DFT results

## BaZnP2O7 [P-1]
HSE06 results
high-frequency dielectric constant ε∞: 2.71

## hexagonal perovskite Ta4Ba5O15
LDA results
high-frequency dielectric constant ε∞: 4.89

## barite (barium sulfate)
BLYP results
high-frequency dielectric constant ε∞: 2.73

## columbite-type magnesium niobate
HSEsol results
high-frequency dielectric constant ε∞: 4.31

## tetragonal strontium molybdate
BLYP results
high-frequency dielectric constant ε∞: 3.46

## YAG (Y3Al5O12) [Ia-3d]
B3LYP results
high-frequency dielectric constant ε∞: 3.26
measured: electronic permittivity = 3.5 (garnet)

## rock-salt sodium fluoride [Fm-3m], using the r²SCAN-relaxed structure
HSE06 results
remark: on the structure from r²SCAN
high-frequency dielectric constant ε∞: 1.78
measured: electronic permittivity = 1.74

## BaSi2O5 [Pnma]
BLYP results
high-frequency dielectric constant ε∞: 2.65